reaction Co(tmeda)Cl2* → Co(CH3N(CH3)CH2CHN(CH3)CH3)Cl2* + H* on Si-terminated CoSi2(111) precovered with 6.1 I per nm², 1.49 nm² cell, tmeda: tetramethylethylenediamine by harmonic transition-state theory on optB88-vdW//rev-vdW-DF2 (remark: the same calculation in rev-vdW-DF2 missed its lab check on clean surfaces' barriers; an adsorbed state may be short-lived; the barrier may be too high, as the path starts above the reactants' lowest state; the layer rearranges into a higher form than its reference, and a lower one may exist; the search may have missed a lower arrangement of the layer; may be too fast, as any rise to the separated fragments isn't counted) => base-10 logarithm of the forward reaction rate constant in s⁻¹ at 200 °C -13.1, base-10 logarithm of the forward reaction rate constant in s⁻¹ at 300 °C -8.5, base-10 logarithm of the forward reaction rate constant in s⁻¹ at 400 °C -5.3
third intermediate in the aqueous cleavage of the Si-N bond of SiF2-NH in the ring SiF2NH(SiH2NH) (a cluster model of silicon nitride) by H3PO4, 3 further explicit waters, etchant at 1 mol/L, associative path; at this point: adduct by ωB97M-V/SMD//B3LYP-D4 => Wiberg bond order (WBO) of the silicon–nitrogen bond to the leaving group 0.35, intrinsic atomic orbital partial charge on the central silicon atom 1.96 e, IAO charge q(N) of the leaving atom -0.97 e, Wiberg bond index (WBI) for the new Si-O bond 0.81
protolytic elimination of HCl from SiHCl2OH + H2O to form SiHCl(OH)2 in the gas phase by ωB97M-V//ωB97X-D3(BJ) (remark: this method missed its lab check on activation energies; part of the path wasn't followed, so the barrier may be higher) => enthalpy barrier at 298 K with respect to the free reactants on the singlet potential energy surface 49.5 kJ/mol
Ta at the Σ9 (111)/(-1-15)[1-10] asymmetric tilt grain boundary in fcc Cu, 1.0 solute atoms per nm² by r2SCAN (remark: this method missed its lab check; a lower structure may exist) => solute segregation energy from its most stable site in bulk Cu to the most favourable segregation site (negative for exothermic segregation) -0.47 eV
monoclinic hafnium oxide [P21/c], complex of the Cu interstitial and a Ca atom occupying a Hf lattice site, charge -1 by r2SCAN => Bader charge of one O atom 3.0 Å from the defect center (higher value of the 2 types at that distance) -1.31 e, net Bader charge of one oxygen atom located 3.1 Å from the centre of the defect -1.31 e, net Bader charge of one hafnium atom located 3.2 Å from the centre of the defect 2.60 e, average Bader charge of 2 O atoms 3.3 Å from the defect center -1.35 e, net Bader charge of one oxygen atom located 3.4 Å from the centre of the defect -1.36 e, net Bader charge of one hafnium atom located 3.6 Å from the centre of the defect 2.60 e
SiH2CH3 on silicon-terminated tetragonal WSi2(112) with a pre-existing N(CH3)2 coverage of 4.0 per nm², 1.24 nm² cell by optB88-vdW//rev-vdW-DF2 (remark: the same calculation in rev-vdW-DF2 missed its lab check on clean surfaces) => E_f [CH4(g)/SiH4(g)/H2(g) reference] -0.22 eV
Ti2CN [I41/amd], Pt atom occupying a C lattice site, an ordered alloy by optB86b-vdW on r²SCAN geometries (remark: not checked against measurements) => heat of solution of platinum (references: bulk Pt, diamond-phase carbon) 4.84 eV
RuCp2 adsorbed on graphite(0001), coverage 0.77 per nm², intact by RPBE-D3//r²SCAN+rVV10 (remark: not checked against measurements) => adsorption energy (negative if bound) -0.54 eV
adsorbed Bi monomer at a type-B step (triangular microfacet) on Pt(111) by RPBE (remark: the program warned about an electronic state) => step attachment energy at the ascending step edge, relative to the terrace (negative if bound to the step) -0.324 eV
Mo(110) (clean surface), ordered monolayer of the phosphonic acid C6H2F5O3P (R-PO(OH)2 → RPO3H* + ½ H2, R = pentafluorophenyl), 2.86 molecules per nm², 1 per cell by optB88-vdW on rev-vdW-DF2 geometries (remark: not checked against measurements; noisy by about 0.05 eV) => work function Φ of the uncoated substrate 4.84 eV
a-In–Ga–Zn–O with cation ratio In:Ga:Zn = 3:1:1, O atom (bonded to 2 In and 1 Ga; 3.11 Å from the defect) at an O vacancy with one H 3.6 Å away (charge -1; as H on metal; the missing O was bonded to 3 In; the metals nearest to the vacant site are Ga at 1.7 Å, In at 1.7 Å, In at 2.3 Å, In at 3.1 Å and In at 3.1 Å) by r2SCAN (remark: not checked against measurements; a learned potential made the glass; it may ionize in a larger cell; metals trap two of the electrons, and in HSE06 such forms are almost never as stable as charge +1; without the cell's charged background, about 0.2 eV higher per unit of positive charge; with the core hole its sign may differ) => O 1s XPS binding energy shift (initial-state approximation) referenced to the mean of all O sites in the defect-free film -0.18 eV, initial-state O 1s core-level binding energy shift relative to the same atom in the defect-free structure 0.11 eV
amorphous GaZnO_x (Ga/Zn = 1/1), O atom (bonded to 3 Ga; 3.28 Å from the defect) at an O vacancy (charge +2; the missing O was bonded to 2 Ga and 1 Zn; nearest metals Zn at 2.0 Å, Ga at 2.2 Å, Ga at 2.9 Å, Zn at 3.3 Å and Ga at 3.5 Å) by r2SCAN (remark: such values missed their lab check; a learned potential made the glass) => NQCC C_Q for ¹⁷O 6.08 MHz, η (EFG) 0.29
elementary step HI* → H* + I* on Cl/Ru(0001) (Cl precoverage 6.9 nm⁻²), 1.02 nm² cell by harmonic transition-state theory on RPBE//rev-vdW-DF2 (remark: the reactant is unbound in this method, so this means little) => base-10 logarithm of the forward reaction rate constant in s⁻¹ at 200 °C 11.0, base-10 logarithm of the forward reaction rate constant in s⁻¹ at 300 °C 11.4, base-10 logarithm of the forward reaction rate constant in s⁻¹ at 400 °C 11.7
V_O defect in the interface region of a-La2O3 on a-SiO2, 3.3 Å into the amorphous SiO2 from interface 1, at a site bonded to 2 Si by HISS (remark: one site in one model; a metastable level in HSE06; not converged with the cell's size; the same calculation in HSE06 missed its lab check) => -1/-2 trap level above the valence band edge of amorphous La2O3 4.01 eV
In-site-doped InAs (F-43m) with 5.6×10²⁰ Hf atoms per cm³ (3.12% of that sublattice), periodic array of neutral dopants, at the undoped r2SCAN+rVV10 lattice, no spin-orbit coupling by LAK on r²SCAN geometries (remark: the same calculation in HSE06 missed its lab check; the band is ill-defined, so it's taken as rigid; the sampled k-points may miss some valleys; dopant states pin the Fermi level, so the carrier count is an estimate) => Fermi level with the valence band maximum set to zero 1.664 eV, shift of the absorption edge to higher energy 1.129 eV
amorphous InGaZnO4 bearing 6.9 OH groups per square nanometer, C atom (in C2H5Ga; bonded to 2 H, C and Ga) of the adsorbed product of the step O-H* + O-GaEt2* → (O)2GaEt* + C2H6 (earlier: GaEt3 binds at O-H and loses Et as C2H6), coverage 0.86 per nm² by HSE06 ΔSCF on r²SCAN+rVV10 geometries (remark: its lab check passed, but had no case like this; one small patch, and a learned potential made the glass; the surface is metastable, as it has a lower form; the product may have lower forms) => C 1s core ionization energy (relative to the vacuum level of the surface with no adsorbate, calibrated using one experimental peak) 288.77 eV